Q: What does HSE06 on r2SCAN geometries give for an O atom (neighbours In at 2.12 Å (which has 4 O), In at 2.18 Å (5 O), In at 2.27 Å (5 O); 2.49 Å from the defect) with the most spin in its sphere at an O vacancy (charge +1; the missing O was bonded to 3 In and 1 Ga; nearest metals In at 1.5 Å, In at 2.1 Å, In at 2.4 Å, Ga at 2.8 Å and In at 3.6 Å) in amorphous InGaZnO4 (cooled at 270 K/ps) (remark: a learned potential made the glass; this form is never the stable one in HSE06)?
A: The net s spin on the atom (in its PAW sphere) is 0.012 electrons and the net p spin on the atom (in its PAW sphere) is 0.160 electrons.

Task: estimate the r2SCAN+rVV10 result for the band of the Si-O stretch of OH bonded to Si (mixed with the motion of the slab's own bonds; the lower in wavenumber of 2 such; 2 modes per cell) at the reacting site before the step O-H* + O-HfCl3* → (O)2HfCl2* + HCl (earlier: HfCl4 binds at O-H and loses Cl as HCl) on OH-terminated amorphous SiO<sub>2</sub> (4.1 OH nm⁻²) (A<sub>cell</sub> = 1.5 nm²) (remark: not checked against measurements; one small patch, and a learned potential made the glass).
Answer: infrared intensity (per cell, field normal to the surface) 58 km/mol